First-principles data

According to PBEsol, Nb<sub>4</sub>ZnSnC<sub>2</sub> in P-6m2, No. 187 has a density of states within about 0.4 eV of the Fermi level of 0.489 states/eV per atom.
According to HSE06, V<sub>Rb</sub>[0] (6-fold site) in Rb<sub>4</sub>PbBr<sub>6</sub> in R-3c, No. 167 (44-atom cell) has a net spin moment of the cell of 1 μB and a largest spin moment on one atom of 0.082 μB.
According to PBEsol, a neutral Ni vacancy in Ni4AuGa3 in P4/mmm (32-atom cell, from the pure elements) has a formation energy of 0.5 eV.
According to PBEsol, a (0001) film of Li2NiO2 (about 10 Å thick) has a largest spin moment on one atom of 1.492 μB.